compound, symmetry, theory, theoretical minimum direct band gap [eV]
Na₂AgZnF₈, P1̄, HSE06, 2.35